Computed values

Formula  Space group  Case  Method  Remark  Result
4H-SiC  -  complex formed by a substitutional O impurity at the C site and a F interstitial defect, in its lowest form at each charge  r2SCAN  not checked against measurements  lowest eigenvalue of the elastic dipole tensor in charge state 0 (positive for lattice expansion) 7.1 eV; second-largest principal component of the elastic dipole tensor for charge state 0 (positive if the defect expands the lattice) 15.7 eV; largest principal value of the elastic dipole tensor in charge state 0 (positive for lattice expansion) 23.7 eV
wurtzite AlN  P63mc  vacancy of N next to interstitial H, in its lowest form at each charge  DD-r2SCAN  not checked against measurements  min eig(P_ij), elastic dipole tensor, q = -1, E_F − E_VBM = 0 (positive for expansion) -0.8 eV; intermediate principal value of the elastic dipole tensor (positive = expansive) for charge state -1, Fermi level at the VBM 4.1 eV; elastic dipole tensor, max. principal value (q = -1, E_F at VBM, > 0 for expansion) 8.5 eV
diamond cubic Si  Fd-3m  Ge interstitial defect, in the lowest form on its migration path  PBEsol  a rival form or path lies close; the same calculation in r2SCAN missed its lab check  lowest eigenvalue of the elastic dipole tensor in charge state 0 (positive for lattice expansion) 4.2 eV; second-largest principal component of the elastic dipole tensor for charge state 0 (positive if the defect expands the lattice) 5.7 eV; largest principal value of the elastic dipole tensor in charge state 0 (positive for lattice expansion) 13.4 eV
monoclinic HfO2  -  substitutional W impurity at the Hf site, in its lowest form at each charge  HSE06  the supercell may bias an open shell's anisotropy; not checked against measurements  lowest eigenvalue of the elastic dipole tensor in charge state 0 (positive for lattice expansion) -5.3 eV; second-largest principal component of the elastic dipole tensor for charge state 0 (positive if the defect expands the lattice) -4.4 eV; largest principal value of the elastic dipole tensor in charge state 0 (positive for lattice expansion) -2.2 eV